Q: What does DD-PBE0 on HSE06 geometries give for Sn on In's site next to Zn on Ga's site in InGaZnO4 [P2/m] (Ga and Zn ordered in rows, charge +1, spin 1/2, on the In site with 6 O at a mean 2.19 Å, about Cs symmetry, nucleus: Zn with 5 O at 1.96 to 2.19 Å, 2.07 Å from the atom with the most spin, mean of 2 alike) (remark: the isotropic part lacks core polarization)?
A: The isotropic hyperfine coupling constant of ⁶⁷Zn is -11.3 MHz and the Zn-67 anisotropic HFCC A_dip (A∥ = A_iso + 2A_dip) is -0.58 MHz.

Task: estimate the r2SCAN on HSE06 geometries result for a vacancy of Zn next to interstitial H in wurtzite ZnO [P63mc] (charge 0, spin 1/2, about C1 symmetry, nucleus: Zn with 4 O at 1.94 to 2.00 Å, 2.0 Å from the atom with the most spin, the higher in isotropic coupling's size of 2 such) (remark: the isotropic part lacks core polarization).
Answer: isotropic hyperfine coupling constant of ⁶⁷Zn -18.9 MHz and Zn-67 anisotropic HFCC A_dip (A∥ = A_iso + 2A_dip) -2.29 MHz